DFT results

Within ωB97M-V//ωB97X-D3(BJ), electron-impact ion-pair formation from gas-phase HfOF2 giving HfOF⁺ and F⁻ (remark: not checked against measurements) is found to have an Eth (thermochemical, 0 K) of 10.80 eV. dissociative electron capture by gaseous ScOCl to give ScCl⁻ and atomic oxygen was studied in ωB97M-V//ωB97X-D3(BJ) (remark: not checked against measurements), where its Eth (thermochemical, 0 K) equals 5.80 eV. the gas-phase dissociative electron attachment e⁻ + Mo(NtBu)2Me → Mo(NtBu)2⁻ + CH3 was studied in B2GP-PLYP-D3(BJ)//ωB97X-D3(BJ) (remark: not checked against measurements), where its Eth (thermochemical, 0 K) equals 1.95 eV. Within CCSD(T)//ωB97X-D3(BJ), the gas-phase dissociative electron attachment e⁻ + InH2Et → InHEt⁻ + H (remark: not checked against measurements) is found to have an Eth (thermochemical, 0 K) of 1.66 eV. the gas-phase dissociative ionization e⁻ + SbHMe2 → SbHMe + CH3⁺ + 2 e⁻ was studied in B2GP-PLYP-D3(BJ)//ωB97X-D3(BJ) (remark: not checked against measurements), where its Eth (thermochemical, 0 K) equals 12.17 eV. Within PBE0-D3(BJ)//ωB97X-D3(BJ), the gas-phase dissociative ionization e⁻ + NiPr → iPr⁺ + N + 2 e⁻ (parent molecule: isopropylnitrene) (remark: not checked against measurements) is found to have an Eth (thermochemical, 0 K) of 10.55 eV. Within CCSD(T)//ωB97X-D3(BJ), electron-impact ion-pair formation from gas-phase MoF2(NH2) giving MoF(NH2)⁺ and F⁻ (remark: not checked against measurements) is found to have an Eth (thermochemical, 0 K) of 9.87 eV. the gas-phase dissociative ionization e⁻ + Te(OH)(OEt) → Te(OH)⁺ + OEt + 2 e⁻ was studied in r2SCAN-D4//ωB97X-D3(BJ) (remark: not checked against measurements; a structure keeps a stray imaginary mode), where its Eth (thermochemical, 0 K) equals 10.71 eV. Within ωB97M-V//ωB97X-D3(BJ), the gas-phase ion-pair formation e⁻ + SOI2 → SI2⁺ + O⁻ + e⁻ (remark: not checked against measurements) is found to have an Eth (thermochemical, 0 K) of 11.03 eV. Within CCSD(T)//ωB97X-D3(BJ), the gas-phase dissociative electron attachment e⁻ + GeMeCl3 → GeCl3 + CH3⁻ (remark: not checked against measurements) is found to have an Eth (thermochemical, 0 K) of 3.38 eV. Within PBE0-D3(BJ)//ωB97X-D3(BJ), the gas-phase dissociative ionization e⁻ + TaO(OH)3 → Ta(OH)3 + O⁺ + 2 e⁻ (remark: not checked against measurements) is found to have an Eth (thermochemical, 0 K) of 21.85 eV. Within B2GP-PLYP-D3(BJ)//ωB97X-D3(BJ), the gas-phase ion-pair formation e⁻ + Mo(NtBu)F2 → MoF2⁻ + NtBu⁺ (rearranged) + e⁻ (remark: not checked against measurements; a ground state's spin is unsure) is found to have an Eth (thermochemical, 0 K) of 9.81 eV. gas-phase dissociative attachment (e + MgCl(NH2) → NH2⁻ + MgCl) was studied in PBE0-D3(BJ)//ωB97X-D3(BJ) (remark: not checked against measurements), where its Eth (thermochemical, 0 K) equals 2.79 eV. dissociative electron capture by gaseous IrHCl2 to give IrCl2⁻ and atomic hydrogen was studied in r2SCAN-D4//ωB97X-D3(BJ) (remark: not checked against measurements), where its Eth (thermochemical, 0 K) equals -0.05 eV. Within r2SCAN-D4//ωB97X-D3(BJ), the gas-phase dissociative ionization e⁻ + Ti(O)H2 → TiH2 + O⁺ + 2 e⁻ (remark: not checked against measurements) is found to have an Eth (thermochemical, 0 K) of 20.89 eV. Within CCSD(T)//ωB97X-D3(BJ), dissociative ionization of gaseous V(SH)2 to V(SH)⁺ + SH + 2e⁻ by electron impact (remark: not checked against measurements) is found to have an Eth (thermochemical, 0 K) of 10.55 eV.